Simulation summary

Sc2InBi3 (P-6m2) by PET-OMat-S (machine-learned potential) -> E_f -0.3 eV per atom
SrSnN2 (P4/nmm, #129) by AM05 -> E_f -0.4 eV per atom
CaHfCd4Sb4 (P2/m) by DFT (PBE) (remark: doubtful: it includes the strain energy of another functional's geometry) -> E_f -0.2 eV per atom
NbMoS2Se2 (P3m1, #156) by PBE+D3(BJ) -> E_f -0.9 eV per atom
NbZrTa2O8 (P-4m2, #115) by MACE-MPA-0 (machine-learned potential) -> E_f -2.8 eV per atom
Ba3ZrNbSnO9 (Amm2, #38) by TPSS (remark: doubtful: it includes the strain energy of another functional's geometry) -> E_f -2.8 eV per atom
spinel Y2CdS4 (Fd-3m) by MACE-MPA-0 (machine-learned potential) -> E_f -1.7 eV per atom
SnHfO3 (I4/m, #87) by DFT (PBEsol) -> E_f -2.6 eV per atom
HfTi3Se8 (Cmmm, #65) by MACE-MPA-0 (machine-learned potential) -> E_f -0.8 eV per atom
CO2 (C2/c) by SevenNet-0 (machine-learned potential) -> E_f -0.8 eV per atom
Rb4Br3Cl (Im-3m, #229) by DFT (PBEsol) -> E_f -1.9 eV per atom
Cd3ZnTe4 (Cmmm, #65) by DFT (PBE) (remark: doubtful: it includes the strain energy of another functional's geometry) -> E_f -0.2 eV per atom
Al5P4As (I-4m2, #119) by LAK -> E_f -0.7 eV per atom
GeSb2STe3 (Imm2, #44) by DFT (PBE) -> E_f 0.0 eV per atom
Cd2SSe (Cm) by SCAN (remark: doubtful: it includes the strain energy of another functional's geometry) -> E_f -0.7 eV per atom
CsFeMo2O8 (P-3m1, #164) by SCAN -> E_f -2.1 eV per atom